HSE06+D3(BJ) gives MoTaS3Te (space group P3m1, No. 156) (-1% (0001) biaxial strain) a density of states within about 0.2 eV of the Fermi level of 0.249 states/eV per atom, a spin polarisation near the Fermi level of -83.79 %, a largest spin moment on one atom of 0.388 μB, an energy relative to the unstrained cell of 2.001 meV/atom and a mean in-plane stress, positive in tension of -1.261 GPa.
HSE06+D3(BJ) gives SnZr2S5Se (space group P3m1, No. 156) (under 2 GPa pressure) a lowest optical phonon at the zone centre (negative if imaginary) of 36.20 cm⁻¹.
r2SCAN meta-GGA gives LaLuScCd3 intermetallic (space group I4/mmm, No. 139) (at the lattice parameters of LaLuScAg3) a density of states within about 0.4 eV of the Fermi level of 0.849 states/eV per atom.
MACE-MPA-0+D3(BJ) (machine-learned potential) predicts that Sn3S4Se2 (space group P3m1, No. 156) has an elastic constant C44 of 9.78 GPa and a Poisson's ratio (Hill average) of 0.249.
r2SCAN meta-GGA gives WMo2Cr intermetallic (space group F-43m, No. 216) (-2.25% (001) biaxial strain) (remark: without LO-TO splitting) a top optical phonon of 288 cm⁻¹.
PBEsol+D3(BJ) predicts that hcp Ag (space group P63/mmc) (+1.5% shear strain between [11-20] and [0001]) has a density of states within about 0.2 eV of the Fermi level of 0.275 states/eV per atom, a mean Fermi velocity of 13.32 10⁵ m/s, an energy relative to the unstrained cell of 0.131 meV/atom and a shear stress of 0.388 GPa.
HSE06 hybrid DFT predicts that HfAuGa (space group F-43m) has a calculated smallest direct gap of 1.307 eV.
MACE-MPA-0 (machine-learned potential) gives Sc4OSe3 (space group Cmmm) a lowest optical phonon at the zone centre (negative if imaginary) of 40.33 cm⁻¹.
BEEF-vdW gives chalcopyrite TlAgSe2 (space group I-42d, No. 122) (-2.25% (100) biaxial strain) an energy relative to the unstrained cell of 2.926 meV/atom and a mean in-plane stress, positive in tension of -0.658 GPa.
HSE06@PBE gives AlPO4 (space group I-4, No. 82) a calculated smallest direct gap of 7.657 eV.
r2SCAN meta-GGA gives AgNaBeSiSe4 (space group I-4, No. 82) (-2.4% strain along [110], no Poisson relaxation) (remark: without LO-TO splitting) a top optical phonon of 506 cm⁻¹.
MACE-MPA-0 (machine-learned potential) predicts that InLaPt4 intermetallic (space group F-43m, No. 216) has an energy of formation of -0.8 eV per atom.
HSE06 hybrid DFT gives Cd5Se4Te (space group I4/mmm, No. 139) a density of states within about 0.2 eV of the Fermi level of 0.074 states/eV per atom.
DFT (PBEsol) gives CaAl2Ge2O8 (space group P-3) (remark: doubtful) a hole mass (harmonic mean over directions) of 5.038 m_e.
HSE06 hybrid DFT predicts that NiRh2 intermetallic (space group I4/mmm, No. 139) (at the lattice parameters of IrRh2) has a calculated band gap of 0.0 eV.
rMS-RPBEl gives Rh3NiGa2 intermetallic (space group P-3m1, No. 164) (+1.5% [0001]/[11-20] shear strain) a density of states within about 0.2 eV of the Fermi level of 0.507 states/eV per atom, a spin polarisation near the Fermi level of -47.16 % and a largest spin moment on one atom of 1.014 μB.